Calculations on a substitutional Zn impurity at the Ga site in GaAl$_3$P$_4$ (P-43m) (an ordered alloy, with the pure elements as reservoirs) with rev-vdW-DF2 with HSE06 band edges (remark: not checked against measurements) yield an E$_{form}$ (E$_F$ at midgap) of 0.58 eV and a defect charge state q (E$_F$ at midgap) of -1 e.